{"formula": "tungsten impurity at the (11-23)[1-100] symmetric tilt boundary in hexagonal close-packed ruthenium", "case": "Ru-site substitution, d = 1.7 Å from the GB plane, GB area per solute 0.83 nm²", "xc": "r2SCAN meta-GGA", "remark": "this method missed its lab check", "segregation energy from substitutional solution in bulk ruthenium (negative when the solute is bound) [eV]": -0.20}